First-principles data

pristine nickel (111) substrate, Mo atom (in ClMoO2; bonded to 2 O and Cl, and to Ni of the surface) of reacted MoO2Cl2 (split into ClMoO2 (on Ni) and Cl (on Ni)), adsorption density 1.20 nm⁻² by r²SCAN ΔSCF on r²SCAN+rVV10 geometries (remark: not checked against measurements; other products may be lower; less sure for a transition metal in a compound) -> vacuum-referenced Mo 3d5/2 binding-energy shift (work function of the adsorbate-free surface added) vs. gas-phase MoO₂Cl₂ (Mo bonded to 2 O and 2 Cl) -5.26 eV, Mo 3d5/2 core-level shift excluding final-state screening (vs. Mo coordinated to 2 O and 2 Cl in MoO₂Cl₂ gas, adsorbate-free substrate work function added) -1.25 eV, final-state (screening) part of the Mo 3d5/2 shift (relative to Mo bonded to 2 O and 2 Cl in gaseous MoO2Cl2, after adding the adsorbate-free surface's work function) -4.01 eV
Ir(111), with a quarter layer of O in fcc hollows (2×2), Mo atom (bonded to O and 4 Cl, and to O of the surface) of intact adsorbed MoOCl4, coverage 0.98 per nm² by r²SCAN ΔSCF on r²SCAN+rVV10 geometries (remark: not checked against measurements; at best metastable, as a reacted form is lower; less sure for a transition metal in a compound) -> ΔBE(Mo 3d5/2) vs. Mo bonded to O and 4 Cl in MoOCl₄(g) (adsorbate-free surface work function added) -4.50 eV, initial-state part of the Mo 3d5/2 shift (relative to Mo bonded to O and 4 Cl in gaseous MoOCl4, after adding the adsorbate-free surface's work function) -1.07 eV, final-state (screening) part of the Mo 3d5/2 shift (relative to Mo bonded to O and 4 Cl in gaseous MoOCl4, after adding the adsorbate-free surface's work function) -3.43 eV
amorphous HfO₂ surface with OH at an areal density of 6.7 nm⁻², Mo atom (in a molecule with no bond to the surface; bonded to 6 C) of intact adsorbed Mo(CO)6, adsorption density 0.84 nm⁻² by PBEsol ΔSCF on r²SCAN+rVV10 geometries (remark: not checked against measurements; one small patch, and a learned potential made the glass; less sure for a transition metal in a compound) -> core-level Mo 3d5/2 binding-energy shift relative to Mo bonded to 6 C in gaseous hexacarbonylmolybdenum -0.93 eV
hydroxylated w-ZnO(0001) with a bridging OH coverage of 5.6 nm⁻², Mo atom (bonded to 6 F, and to O of the surface) of intact adsorbed MoF6, adsorption density 0.92 nm⁻² by PBEsol ΔSCF on r²SCAN+rVV10 geometries (remark: not checked against measurements; the slab has an unscreened polarization field; partly dissociated, with a bond stretched by over 18%; a bond of the surface opens; less sure, as electrons probably drifted into a level that the hole pulls down; less sure for a transition metal in a compound) -> Mo 3d5/2 binding energy shift relative to Mo bonded to 6 F in gas-phase MoF₆ -6.58 eV
F-terminated rutile SnO₂(110) (terminal F: 4.7 nm⁻², bridging F: 4.7 nm⁻²), Mo atom (in Cl2MoO2; bonded to 2 O and 2 Cl, and to 2 F of the surface) of reacted MoO2Cl2 (turned into Cl2FMoO2 (with F from the slab, on F and Sn)), adsorption density 0.78 nm⁻² by HSE06 ΔSCF on r²SCAN+rVV10 geometries (remark: not checked against measurements; other products may be lower; less sure for a transition metal in a compound) -> Mo 3d5/2 core-level shift (CLS) referenced to Mo with 2 O and 2 Cl neighbors in the free MoO₂Cl₂ molecule -0.06 eV
bare β-Si3N4(0001), Mo atom (in C5MoO5; bonded to 5 C, and to N and Si of the surface) of reacted Mo(CO)6 (split into C5MoO5 (on N and Si) and CO (on N and Si)), coverage 0.67 per nm² by r²SCAN ΔSCF on r²SCAN+rVV10 geometries (remark: not checked against measurements; the surface is metastable, as it has a lower form; other products may be lower; less sure for a transition metal in a compound) -> core-level Mo 3d5/2 binding-energy shift relative to Mo bonded to 6 C in gaseous hexacarbonylmolybdenum -0.87 eV, initial-state part of the Mo 3d5/2 shift (relative to Mo bonded to 6 C in gaseous hexacarbonylmolybdenum) 0.48 eV, final-state (screening) part of the Mo 3d5/2 shift (relative to Mo bonded to 6 C in gaseous hexacarbonylmolybdenum) -1.35 eV
bare Ru(0001), Mo atom (bonded to 8 C, and to 4 Ru of the surface) of intact adsorbed Mo(C6H6)2, coverage 0.99 per nm² by r²SCAN ΔSCF on r²SCAN+rVV10 geometries (remark: not checked against measurements; partly dissociated, with a bond stretched by over 18%; at best metastable, as a reacted form is lower; less sure for a transition metal in a compound) -> Mo 3d5/2 BE shift from Mo with 12 bonded C neighbors in Mo(C₆H₆)₂ vapor (WF of the adsorbate-free surface added) 0.58 eV, Mo 3d5/2 binding-energy shift excluding final-state relaxation, with the pre-adsorption surface work function added (reference: Mo bonded to 12 C in gas-phase Mo(C₆H₆)₂) 3.46 eV, final-state (FS) term of the Mo 3d5/2 CLS (ref. Mo bound to 12 C in Mo(C₆H₆)₂ gas, adsorbate-free surface WF added) -2.88 eV
AlN(0001), with three F for every four top Al atoms, Mo atom (bonded to 2 O and 2 Cl, and to F of the surface) of intact adsorbed MoO2Cl2, coverage 1.00 per nm² by HSE06 ΔSCF on r²SCAN+rVV10 geometries (remark: not checked against measurements; the slab has an unscreened polarization field; a bond of the surface opens; less sure, as electrons probably drifted into a level that the hole pulls down; less sure for a transition metal in a compound) -> Mo 3d5/2 core-level shift (CLS) referenced to Mo with 2 O and 2 Cl neighbors in the free MoO₂Cl₂ molecule 0.46 eV